First-principles data

According to DFT-PBEsol, a two-dimensional (2D) nanosheet of S2Ta (in-plane εxx = εyy = +1.2%) has a mean distance to the nearest neighbour of 2.470 Å, a height between the outermost atoms of 3.092 Å, a shortest distance from S to its first shell of neighbours of 2.470 Å and a longest distance from S to its first shell of neighbours of 2.470 Å.

At the PET-OMat-S (machine-learned potential) level, cubic LiMgPdSn (space group F-43m, No. 216) shows a lowest optical phonon at the zone centre (negative if imaginary) of 122.3 cm⁻¹.